Simulation summary

non-crystalline SiO2 with 4.1 surface OH groups per square nanometer, reaction O-[C5H13O2Si]* + MoCl5 → O-MoCl4* + [C5H13O2Si]Cl at a full inhibitor layer of trimethoxy(propyl)silane (bound by Si(nPr)(OMe)3 + H* → SiC5H13O2* + CH4O; 2.8 per nm²), less one molecule per cell,, 1.45 nm² supercell; r²SCAN+rVV10 (remark: not checked against measurements; one patch of a glass that a learned potential made; the slab has a lower form); transition-state energy referenced to the reactants at infinite separation 1.29 eV; reaction barrier from the adsorbed state 2.45 eV; reaction energy to the adsorbed products, relative to the separated reactants -0.31 eV; energy of the separated products relative to the separated reactants 0.23 eV
non-crystalline HfO2 with 6.7 surface OH groups per square nanometer, reaction [C2F3O2]* + HfCl4 → Cl* + [C2F3O2]HfCl3* at a full inhibitor layer of CF3COOH (bound by CF3COOH + OH* → C2O2F3* + H2O; 4.2 per nm²), less one molecule per cell,, 1.19 nm² supercell; HSE06-D3(BJ)//r²SCAN+rVV10 (remark: not checked against measurements; an unconfirmed saddle; one patch of a glass that a learned potential made); transition-state energy referenced to the reactants at infinite separation -0.16 eV; reaction barrier from the adsorbed state 0.63 eV
bare W(110) surface, reaction MoO2(acac)2 → C10H13MoO6* + H* (by C-H scission; MoO2(acac)2 = bis(acetylacetonato)dioxomolybdenum) at a full inhibitor layer of aniline (bound by aniline → C6H6N* + ½ H2; 2.0 per nm²), less one molecule per cell,, 1.48 nm² supercell; r²SCAN+rVV10 (remark: not checked against measurements); transition-state energy referenced to the reactants at infinite separation -5.70 eV; reaction barrier from the adsorbed state 0.26 eV; inhibitor-induced shift in transition-state energy (inhibited minus uninhibited surface, each at its best site) 0.61 eV; reaction energy to the adsorbed products, relative to the separated reactants -6.68 eV
bare Mo(110) surface, reaction Mo(NtBu)2(NMe2)2 → Mo(NtBu)2(NMe2)* + NMe2* (Mo(NtBu)2(NMe2)2 = bis(tert-butylimido)bis(dimethylamido)molybdenum) at a full inhibitor layer of butanethiol (bound by BuSH → C4H9S* + ½ H2; 5.9 per nm²), less one molecule per cell,, 1.54 nm² supercell; optB88-vdW//r²SCAN+rVV10 (remark: not checked against measurements; a structure isn't fully relaxed; a surface atom is drawn up, over an unknown barrier; from a constrained structure, not a true saddle; its electronic state is in doubt); transition-state energy referenced to the reactants at infinite separation 5.16 eV; reaction barrier from the adsorbed state 6.19 eV; inhibitor-induced shift in transition-state energy (inhibited minus uninhibited surface, each at its best site) 9.18 eV
bare Cu(111) surface, reaction Ru(tmm)(CO)3 → Ru(tmm)(CO)2* + CO* (Ru(tmm)(CO)3 = tricarbonyl(trimethylenemethane)ruthenium) at a full inhibitor layer of pivalic acid (bound by tBuCOOH → C5H9O2* + ½ H2; 3.4 per nm²), less one molecule per cell,, 1.48 nm² supercell; optB88-vdW//r²SCAN+rVV10 (remark: not checked against measurements; an unconfirmed saddle; the inhibitors move aside, over an unknown barrier); transition-state energy referenced to the reactants at infinite separation -0.03 eV; reaction barrier from the adsorbed state 0.44 eV; inhibitor-induced shift in transition-state energy (inhibited minus uninhibited surface, each at its best site) 0.01 eV
amorphous Si3N4 surface with 4.3 F/nm² and 4.3 NH/nm², etch step (*N)SiF3 + HF(g) + HF(g) → *NH + HF(g) + SiF4(g) (HF breaking the last Si-N back bond, with a second HF as the proton's relay; once the site has reacted with 2 HF), initial coordination shell of the reacting Si: 3 F at 1.57, 1.57 and 1.58 Å plus 1 N at 1.68 Å, scissile bond 1.68 Å, supercell area 1.16 nm²; r²SCAN+rVV10 (remark: this method missed its lab check on barriers; a higher saddle may lie on the way; its edge-sharing tetrahedra may be unusually reactive; one patch of a glass that a learned potential made; one site of one small amorphous model; the reference surface relaxed to a lower form; the surface is metastable, as it has a lower form); ΔE‡ measured from the separated reactants -0.09 eV; ΔE‡_rev (adsorbed products → TS) 1.11 eV
amorphous Al2O3 with 7.2 OH per nm², reaction O-H* + WF6 → O-WF5* + HF at a full inhibitor layer of acetic acid (bound by AcOH + OH* → C2H3O2* + H2O; 5.4 per nm²), 1.11 nm² cell; optB88-vdW//r²SCAN+rVV10 (remark: not checked against measurements; an unconfirmed saddle; one patch of a glass that a learned potential made; the reference layer relaxed to a lower form; the slab has a lower form); transition-state energy referenced to the reactants at infinite separation 2.05 eV; reaction barrier from the adsorbed state 2.50 eV; inhibitor-induced shift in transition-state energy (inhibited minus uninhibited surface, each at its best site) 2.68 eV
bare Ru(0001) surface, reaction [CH3O3S]* + HfCl4 → Cl* + [CH3O3S]HfCl3* at a full inhibitor layer of methanesulfonic acid (bound by MeSO3H → CH3SO3* + ½ H2; 5.7 per nm²), less one molecule per cell,, 1.57 nm² supercell; optB88-vdW//r²SCAN+rVV10 (remark: not checked against measurements; the top may be a constrained point on the way into the layer); transition-state energy referenced to the reactants at infinite separation -0.55 eV
BPSG (Si28B6P4O75 model, Si:B:P = 14:3:2), reaction Si-O + HF → Si-F + H-O of one molecule with one Si-O bond, one 1.61 Å bond screened for low product energy, nearest neighbours 4 O for the attacked Si and 1 B plus 1 Si for the leaving O, whose bond angle is 130°; r²SCAN+rVV10 (remark: barely checked against measurements; the glass is a bond-switching model; probably about 0.2 eV too low, to judge by coupled cluster on molecules); transition-state energy relative to the gas-phase molecule and pristine glass 1.09 eV; reaction barrier measured from the molecule's most stable state beside the bond 1.43 eV
TiN(100) (clean surface), reaction MoO2Cl2 → MoO2Cl* + Cl* at a full inhibitor layer of hexanethiol (bound by HexSH → C6H13S* + ½ H2; 5.6 per nm²), 1.78 nm² supercell; r²SCAN+rVV10 (remark: not checked against measurements; from a constrained structure, not a true saddle; the inhibitors move aside, over an unknown barrier; the top may be a constrained point on the way into the layer); transition-state energy referenced to the reactants at infinite separation 1.73 eV; inhibitor-induced shift in transition-state energy (inhibited minus uninhibited surface, each at its best site) 5.68 eV
amorphous-phase Hf2Si2O5N2, reaction Si-N + NH3 → Si-NH2 + H-N of one molecule with one Si-N bond, one 1.78 Å bond picked for low TS energy, with 2 O and 2 N on the attacked Si and 1 Si and 3 Hf on the leaving N, whose other bonds make 98°, 112° and 136° with the reacting bond; rev-vdW-DF2 on r²SCAN+rVV10 geometries (remark: barely checked against measurements; a learned potential made the glass; probably about 0.2 eV too low, to judge by coupled cluster on molecules; the search is unsure in glasses with a metal; the highest of 2 saddles; a higher saddle may lie on the way); transition-state energy relative to the gas-phase molecule and pristine glass -0.01 eV